DFT results

* tetragonal MnCo<sub>5</sub>Ga<sub>2</sub>(100) surface in I4/mmm, tetragonal, slab thickness = 8.0 Å: r²SCAN density of states within about 0.2 eV of the Fermi level 0.706 states/eV per atom, spin polarisation near the Fermi level -42.86 %, largest spin moment on one atom 3.802 μB